First-principles data

a free-standing (100) film of 6 cation layers cut from polar orthorhombic (Pca21) HfO2, polar axis c, 1×2 cell, bare, doped with 1 Be for Hf and 1 O vacancy per 51 Å² cell, dopants in the middle layers | r2SCAN+rVV10 (remark: not checked against measurements; the doped film is only metastable; includes a rearrangement of a face) | ΔE_sol per Be, B4 BeO → m-HfO₂: 2.307 eV per Be | magnitude of the change in the vacuum-level step ΔE_vac due to doping: 0.16 eV